AlB2-type YB2, substitutional platinum impurity at the yttrium site, 1 in 18
functional: PET-MAD-S 1.6 (machine-learned potential)
substitution energy E_sub: 2.7 eV

tetragonal Ru6NbTa2Ti3 in P4mm, substitutional molybdenum impurity at the tantalum site (site 2 of 2), 1 in 4
functional: GGA-PBEsol
substitution energy E_sub: 1.2 eV

rhombohedral ZnHg3STe3 in R3m, substitutional indium impurity at the zinc site, 1 in 4
functional: r²SCAN
substitution energy E_sub: 0.6 eV

rhombohedral CoSc7Cl12 in R-3, substitutional zirconium impurity at the scandium site (next to 5 Cl and 1 Co), 1 in 14
functional: GGA-PBEsol
substitution energy E_sub: 0.8 eV

Ni2Ge in P63/mmc, Pt substituting for Ni (14-fold site), 1 in 24
functional: BLYP
remark: doubtful: it includes the strain energy of another functional's geometry
substitution energy E_sub: 0.0 eV

monoclinic PtRu6Nb5 in C2/m, substitutional zirconium impurity at the niobium site (site 3 of 3), 1 in 10
functional: r²SCAN
substitution energy E_sub: -0.7 eV

RuO2 in Pa-3, V substituting for Ru, 1 in 8
functional: LDA
remark: doubtful: it includes the strain energy of another functional's geometry
substitution energy E_sub: -3.1 eV

D022 Al3Ta, substitutional arsenic impurity at the aluminum site (site 2 of 2), 1 in 27
functional: PET-MAD-S 1.6 (machine-learned potential)
substitution energy E_sub: 0.9 eV